Simulation summary

| crystal | space group | system | theory | remark | result |
|---|---|---|---|---|---|
| wurtzite AlN | P63mc | S on N's site, net spin 0 μB at charge +1 and 1 μB at charge 0 | HISS + one-dimensional multiphonon theory with HSE06 coupling | from an extrapolated curve; other routes probably dominate; near or past the s-wave limit, so it only shows fast capture; such values missed their lab check badly, and real capture can be far faster | direct multiphonon capture cross-section at 300 K (electron capture at charge +1) 2e-13 cm² |
| OH-terminated α-cristobalite SiO<sub>2</sub>(101) with 4.9 OH nm⁻² as single silanols | - | reaction Al-O-H* + AlMe3 → Al-O-AlMe2* + CH4 (next cycle's ligand exchange; following O-H* + AlMe3 → O-AlMe2* + CH4 and then O-AlMe2* + H2O → O-AlMe(OH)* + CH4 and then O-AlMe(OH)* + H2O → O-Al(OH)2* + CH4; the grafted Al is bonded to one O and one OH of the surface), 1.63 nm² supercell | RPBE//r2SCAN+rVV10 | not checked against measurements; the reference surface relaxed to a lower form; the starting fragment isn't quite the equation's | adsorption energy before reaction (negative if bound) -0.71 eV; reaction energy (from the separated reactants to the separated products) -1.26 eV; reaction energy (from the separated reactants to the separated products, at the best site found) -1.26 eV; reaction energy (from the separated reactants to the adsorbed products, before desorption) -1.19 eV; desorption energy of the gaseous product -0.07 eV |
| TiSi2 | Cmcm | free-standing 1.82 nm thick (110) film, 32 atomic layers, both faces Si-terminated and cut 0.40 Å above the next Si layer, 300 K, current along [1-10] | RPBE on rescaled r2SCAN geometries | not checked against measurements | ballistic conductance per width 4.66 G₀/nm; ballistic conductance per cross-sectional area 0.197 ×10¹⁵ S/m²; ratio to the bulk's ballistic conductance per area 0.826; ratio to the bulk's conductivity (at the same constant relaxation time) 0.564 |
| rutile GeO<sub>2</sub> | P4<sub>2</sub>/mnm, no. 136 | Ag<sub>i</sub> | DD-RSH-CAM | a further charge may be stable; a lower state may be missing; this method missed its lab check | highest stable charge 3 e; lowest stable charge 0.00 e |
| clean AlAs(110) | - | reaction NH3(g) → NH2* + H* (dissociative adsorption; NH2 goes to the Al atom and H to the As atom) at two bonded surface atoms (bare Al and bare As), 1.36 nm² cell | r2SCAN+rVV10 | - | length of the new N-Al bond in the product 1.77 Å; length of the new H-As bond in the product 1.56 Å |
| non-crystalline In–Ga–Zn oxide with [In]:[Ga]:[Zn] = 2:3:1 | - | O atom (bonded to 2 In and 1 Ga; 2.88 Å from the defect) at interstitial H (charge -1; as H on metal; nearest metals In at 1.8 Å, In at 2.1 Å, Ga at 2.7 Å, Ga at 2.8 Å and In at 3.2 Å) | r2SCAN meta-GGA | not checked against measurements; a learned potential made the glass; the structure isn't a minimum in HSE06; usually not the lowest form at this charge; includes a lasting rearrangement of the glass; without the cell's charged background, about 0.2 eV higher per unit of positive charge; with the core hole its sign may differ | initial-state O 1s binding-energy shift (relative to its element's mean in the defect-free film) 0.01 eV; initial-state O 1s binding-energy shift (relative to the same atom without the defect) 0.02 eV |
| 4H-SiC | - | Be<sub>Si</sub>–S<sub>C</sub> pair, 4H polytype, charge +1, spin 1/2, on the hexagonal site of Si and the quasi-cubic site of C, about C1 symmetry, nucleus: C with 4 Si at 1.88 to 1.90 Å, 2.97 Å from the atom with the most spin | HSE06 hybrid DFT | - | isotropic ¹³C hyperfine coupling a 12.1 MHz; axial ¹³C hyperfine coupling b (A∥ = a + 2b) 8.14 MHz; net spin on the atom (in its Voronoi cell) 0.073 electrons; net s spin on the atom (in its PAW sphere) 0.003 electrons; net p spin on the atom (in its PAW sphere) 0.044 electrons |
| gaseous Bi(NH2)3 | - | name: triamidobismuth | binary-encounter-Bethe (BEB) theory on G0W0 levels//ωB97X-D3(BJ) | not checked against measurements | total electron-impact ionization cross section at 10 eV 0.306 Å²; total electron-impact ionization cross section at 12 eV 1.24 Å²; total electron-impact ionization cross section at 15 eV 3.04 Å²; total electron-impact ionization cross section at 20 eV 6.05 Å²; total electron-impact ionization cross section at 30 eV 10.1 Å²; total electron-impact ionization cross section at 50 eV 13.2 Å² |
| h-BN | - | B<sub>N</sub>–N<sub>B</sub> pair, at the measured lattice, charge -1, spin 1/2, about C1 symmetry, nucleus: B with 2 N at 1.44 to 1.49 Å and 1 B at 1.60 Å, with the most spin | r2SCAN on HSE06 geometries | this charge is never the stable one | quadrupole coupling eQVzz/h of ¹¹B 2.69 MHz; net spin on the atom (in its Voronoi cell) 0.288 electrons |
| SiH<sub>2</sub>I adsorbed on Si-terminated NbSi<sub>2</sub>(10-12) precovered with 5.2 I per nm² | - | surface cell area 1.53 nm² | rev-vdW-DF2 | this method missed its lab check on clean surfaces; the surface itself rearranges; an adsorbed state may be short-lived; a bond is so stretched that an adsorbate may be little more than its pieces; the clean surface was searched harder than the layer | change in adsorption energy from the clean surface (positive if weaker) 0.64 eV |
| AuAl<sub>2</sub> | Fm-3m, no. 225 | Ag<sub>Al</sub>, rich limits from the elemental reference phases or the onset of spontaneous vacancy formation, neglecting secondary compound phases | r2SCAN meta-GGA | not checked against measurements | solution energy (Au-rich, Ag from bulk Ag) 0.46 eV; solution energy (Al-rich, Ag from bulk Ag) 1.18 eV |
| ZnO | - | Te<sub>O</sub>, charge +1, spin 1/2, about C1 symmetry, nucleus: Te with 4 Zn at 2.51 to 2.64 Å, part of the defect and with the most spin | HSE06 hybrid DFT | the isotropic part lacks core polarization; in a test radical the isotropic part was over 25% off the all-electron value | principal ¹²⁵Te hyperfine value (smallest in size) 1145 MHz; principal ¹²⁵Te hyperfine value (middle in size) 1150 MHz; principal ¹²⁵Te hyperfine value (largest in size) -1158 MHz |
| OH-covered monoclinic HfO<sub>2</sub>(-111) (2.3 terminal OH nm⁻², 2.3 bridging OH nm⁻²) | - | band of the Hf-O stretch of OH bonded to two Hf (mixed with the bend of OH bonded to two Hf; the higher in wavenumber of 2 such; one mode per cell) at the reacting site after the step O-H* + HfCl4 → O-HfCl3* + HCl, cell area 1.3 nm² | GGA-PBEsol | such values missed their lab check in r2SCAN+rVV10; the product may have lower forms; less sure, as it couples to atoms that were held | harmonic wavenumber 597 cm-1 |
| Mo(C6H6)2 adsorbed on Mo(110) | - | - | RPBE//rev-vdW-DF2 | the same calculation in rev-vdW-DF2 missed its lab check | adsorption energy (negative if bound) -0.15 eV |
| the reaction WCl6(g) + 3 chd(g) → W(s) + 3 C6H6(g) + 6 HCl(g) | - | chd: 1,3-cyclohexadiene | ωB97M(2) with measured sublimation enthalpies | the same calculation in ωB97M-V missed its lab check | reaction enthalpy at 298 K -0.50 eV |
| InP (110) surface, bare before adsorption, with 5.4 × 10¹⁴ Br atoms/cm² adsorbed | - | reaction 1/2 Br2(g) → Br(surface), 1.47 nm² surface cell | rev-vdW-DF2//r2SCAN+rVV10 | r2SCAN+rVV10 missed its lab check on metals; a rebuilt layer, which a real surface needn't reach | mean reaction energy (from zero up to this coverage) -1.58 eV; mean reaction energy (from 4.1 per nm² up to this coverage) -1.42 eV |
| copper segregated at the Mo(110)∥Ti(0001) coincidence interface | - | Γ = 1/1.05 atoms/nm², 15:14 interface supercell, twisted by 0.4°, Ti lattice strained 1.4% and -0.6% | GGA-PBEsol | the same calculation in r2SCAN missed its lab check; an idealized interface, with no sites tried inside the Ti; the partner has distorted; may depend strongly on the coverage | Rice-Wang change in the work of separation per solute atom (negative if embrittling) (solute on the Mo fracture surface) 0.82 eV |
| Ni<sub>2</sub>Al<sub>3</sub> | P-3m1, no. 164 | Cu diffusion via vacancies, substitutional on the Al site, paired with an Al vacancy, chemical potentials limited by the elemental phases or spontaneous vacancy formation, competing compounds neglected | optB86b-vdW on r2SCAN geometries | the same calculation in r2SCAN missed its lab check; diffusion in real samples may be far faster | activation energy of diffusion with equilibrium vacancies (Ni-rich) 2.89 eV; activation energy of diffusion with equilibrium vacancies (Al-rich) 3.92 eV |
| Ni3Si | Pm-3m | Cd migration by the vacancy mechanism, on Ni's site, paired with a vacancy of Ni | RPBE on r2SCAN geometries | the same calculation in r2SCAN missed its lab check; an upper bound | activation energy of diffusion at a fixed vacancy concentration 0.66 eV |
| wurtzite GaN | P63mc | Mn on Ga's site next to interstitial N, charge -1, spin 2, about Cs symmetry, nucleus: Ga with 5 N at 1.93 to 2.03 Å, 3.16 Å from the atom with the most spin | HSE06 hybrid DFT | the isotropic part lacks core polarization | isotropic ⁶⁹Ga hyperfine coupling a 21.3 MHz; axial ⁶⁹Ga hyperfine coupling b (A∥ = a + 2b) 1.32 MHz |
| the reaction SiBr3Cl* → SiBr3* + Cl* on Si-terminated HfSi(210) (axes b < c < a) | - | - | harmonic transition-state theory on r2SCAN+rVV10//rev-vdW-DF2 | the same calculation in rev-vdW-DF2 missed its lab check on barriers; the path may rise further; only an estimate, as no saddle converged; further bonds break past the saddle | log10 of the forward rate constant in s⁻¹ (200 °C) 12.1; log10 of the forward rate constant in s⁻¹ (300 °C) 12.1; log10 of the forward rate constant in s⁻¹ (400 °C) 12.1; log10 of the backward rate constant in s⁻¹ (300 °C, per site at unit coverages) -8.9; log10 of the reaction probability per collision from the gas (300 °C) 0.0 |
| the gas-phase ligand exchange Cu(iPr-amd) + SiH(CH3)3 → CuH + Si(CH3)3(N(C(CH3)(NCH(CH3)2))(CH(CH3)2)) | - | iPr-amd: N,N'-diisopropylacetamidinate | PW6B95-D3(BJ)//ωB97X-D3(BJ) | not checked against measurements | reaction enthalpy at 298 K 16.2 kJ/mol |
| amorphous oxide of In and Zn in the atomic ratio 2:1 | - | In atom (bonded to 5 O; 2.57 Å from the defect) at interstitial H (charge +1; as a hydroxyl; nearest metals Zn at 2.4 Å, In at 2.6 Å, In at 2.8 Å, In at 2.9 Å and In at 3.0 Å) | HSE06 on r2SCAN geometries | such values missed their lab check, which had only other elements; a learned potential made the glass; the structure isn't a minimum in HSE06 | quadrupole coupling C_Q of ¹¹⁵In -48 MHz |
| non-crystalline In–Ga–Zn oxide with [In]:[Ga]:[Zn] = 5:1:6 | - | nearest metal to an H on metal at an O vacancy holding one H (charge +1) | r2SCAN ΔSCF | not checked against measurements; a learned potential made the glass; without the cell's charged background, about 0.2 eV higher per unit of positive charge | core-level Ga 2p binding-energy shift (relative to its element's mean in the defect-free film, mean over 6 sites where that is Ga) 0.23 eV; core-level Ga 2p binding-energy shift (relative to its element's mean in the defect-free film, lowest of 6 sites where that is Ga) -0.08 eV; core-level Ga 2p binding-energy shift (relative to its element's mean in the defect-free film, highest of 6 sites where that is Ga) 0.50 eV |